First-principles data

According to r2SCAN, intermetallic ErBe13 (space group Fm-3c, cubic) has an EFG tensor eigenvalue Vzz for Er of 0.00 ×10²¹ V/m².
According to r²SCAN+rVV10, TaO2Cl (space group Cmcm) has an electron effective mass parallel to the layers of 0.34 m_e, an electron effective mass mn* (density of states) of 1.4 m_e, a CB effective density of states at 300 K of 4.1e+19 cm^-3, an energy difference between the first and second conduction bands of 0.24 eV, a valence-band hole effective mass of 2.5 m_e and an effective hole mass in the layer plane of 1.8 m_e.
According to r2SCAN, V10Si6C (space group P-31m) has a cell volume per atom of 12.3 Å³ per atom.
According to HSE06, the thallium thulium sulfide TlTmS2 (space group R-3m, rhombohedral) (remark: 4f levels left out) has a calculated smallest direct gap of 3.28 eV, a calculated E_gap with SO coupling of 1.73 eV and a calculated minimum direct band gap with spin-orbit coupling of 3.12 eV.